{"compound": "Bi2Sb4Te5Se4", "system": "sheet", "method": "DFT-PBE", "remark": "doubtful", "electron affinity [eV]": 4.71}
{"compound": "HgP4", "space_group": "P21/c, No. 14", "system": "(010) face, 15.6 Å film", "method": "r2SCAN+rVV10", "electron affinity [eV]": 4.43}
{"compound": "GeCr2SiSe6", "space_group": "R3, No. 146", "system": "sheet, 2 layers", "method": "rVV10", "electron affinity [eV]": 4.91}
{"compound": "Bi2Sb2SeS5", "system": "sheet", "method": "revPBE+D3(BJ)", "remark": "doubtful", "electron affinity [eV]": 5.17}
{"compound": "CuLiBr2", "space_group": "P-4m2, No. 115", "system": "sheet, 1 layer", "method": "DFT-HSE06", "electron affinity [eV]": 2.58}
{"compound": "AlGa2P3", "system": "(010) film, about 12 Å thick ({110} on the underlying cubic axes)", "method": "DFT-r2SCAN", "electron affinity [eV]": 4.31}
{"compound": "In2PAs", "space_group": "R3m, No. 160", "system": "(11-20) face, 6.4 Å film", "method": "DFT-HSE06", "electron affinity [eV]": 4.27}
{"compound": "GaInAsBi", "space_group": "P3m1, No. 156", "system": "(11-20) face, 8.7 Å film", "method": "DFT-PBEsol", "electron affinity [eV]": 3.76}
{"compound": "bismuth telluride", "space_group": "R-3m, No. 166", "system": "sheet, 2 layers", "method": "revPBE+D3(BJ)", "electron affinity [eV]": 4.04, "measured": "Bi2Te3 (R-3m): electron affinity = 5.2 eV"}
{"compound": "ZnCd3Te4", "space_group": "Cm, No. 8", "system": "(010) face, 6.8 Å film", "method": "DFT-PBEsol", "electron affinity [eV]": 3.54}
{"compound": "anatase-type zirconia", "system": "(001) face, 16.2 Å film", "method": "HSE06@PBE", "electron affinity [eV]": 2.11, "measured": "ZrO2 (phase not stated): electron affinity = 2.4 eV"}
{"compound": "Ag2PAs2Br", "space_group": "Pmn21, No. 31", "system": "(100) face, 7.4 Å film", "method": "DFT-PBE", "remark": "doubtful: the cells may differ in a second way, such as a distortion that only some of them made, so their differences needn't come from the stated change", "electron affinity [eV]": 4.15}
{"compound": "Ba2YTaO6", "space_group": "Fm-3m", "system": "(110) surface, 6.0 Å film", "method": "HSE06@PBE", "electron affinity [eV]": 2.55}
{"compound": "2H-aluminum phosphide", "system": "(11-20) face, 7.8 Å film", "method": "DFT (LDA)", "electron affinity [eV]": 4.12}
{"compound": "2H-silicon carbide", "system": "(10-10) face, 13.3 Å film, hydrogen-capped", "method": "DFT-r2SCAN", "electron affinity [eV]": 2.11}
{"compound": "In2CS", "space_group": "P3m1", "system": "(11-20) surface, 7.6 Å film", "method": "DFT-PBEsol", "electron affinity [eV]": 4.47}
{"compound": "gallium nitride", "system": "(110) film, about 10 Å thick, with Sc for the outermost Ga", "method": "DFT-PBE", "electron affinity [eV]": 1.31}
{"compound": "AlIn2Sb3", "space_group": "P3m1, No. 156", "system": "(11-20) face, 4.5 Å film", "method": "HSE06@PBE", "electron affinity [eV]": 3.47}
{"compound": "w-BN", "space_group": "P63mc", "system": "(10-10) surface, 13.3 Å film", "method": "PBE0@PBE", "electron affinity [eV]": 1.65, "measured": "BN (cubic, F-43m): electron affinity = -0.3 eV"}
{"compound": "Al5Ga3Te4Se4", "system": "neutral Al-on-Ga antisite (next to 1 Al and 3 Se) in a sheet, 32-atom cell", "method": "DFT-PBEsol", "electron affinity [eV]": 3.85}
{"compound": "TeSeO6", "space_group": "C2, No. 5", "system": "sheet, 2 layers", "method": "DFT (LDA)", "electron affinity [eV]": 6.84}
{"compound": "Hg2SSe", "space_group": "P3m1", "system": "(11-20) surface, 6.4 Å film", "method": "DFT-PBEsol", "electron affinity [eV]": 4.45}
{"compound": "molybdenum trioxide-II", "space_group": "P21/m, No. 11", "system": "sheet, 1 layer", "method": "vdW-DF-cx", "electron affinity [eV]": 6.90, "measured": "MoO3 (Pnma): electron affinity = 6.4 eV"}
{"compound": "In2SeS", "space_group": "R3m", "system": "sheet, 1 layer", "method": "BLYP+D3", "remark": "doubtful", "electron affinity [eV]": 4.56}